formula; functional; remark; result
Al3Ti/a-ZrO2 interface; DFT-r2SCAN; "a learned potential made the glass; this method failed a lab check: effective work function on HfO₂"; effective workfunction Φ_eff 3.676 eV
GaN(000-1) covered by Pt2Sn3; r2SCAN with HSE06 band edges; this method failed its lab check; "electron injection barrier 1.81 eV; hole injection barrier 1.35 eV"